Computed values

zinc-blende SiC (3C, F-43m) with 3.12% V substitution on the C sublattice (1.5×10²¹ dopants/cm³) (periodically repeated neutral impurity with 3m point symmetry, at the pure host's r2SCAN lattice constants, SOC not included) was studied in TASK on r2SCAN geometries (remark: not checked against measurements; the valence band edge is ill-defined), where its calculated mean energy of the second-lowest majority-spin V d level in the gap above the valence band edge equals 1.46 eV, its calculated bottom of the second-lowest majority-spin V d level in the gap (above the valence band edge) equals 1.14 eV, its calculated top of the second-lowest majority-spin V d level in the gap (above the valence band edge) equals 1.61 eV, its occupancy of the second-lowest-lying majority-spin V d gap state equals 100 % and its share on V of the second-lowest majority-spin V d level in the gap equals 64 %.
Within HISS, an Au dopant on an Al site in alpha-Al₂O₃ (R3̄c) (overall spin moment 1 μB when the defect charge is +1, 2 μB when it is 0) (remark: such values missed their lab check) is found to have a vertical emission energy for recombination of a conduction band electron with the defect in charge state +1 of 4.88 eV, a vertical photoionisation energy for electron release from charge state 0 of 7.97 eV, a classical (Franck-Condon) emission energy for radiative hole capture at charge 0 of 1.48 eV and a vertical photoionization energy for hole emission from charge state +1 of 4.56 eV.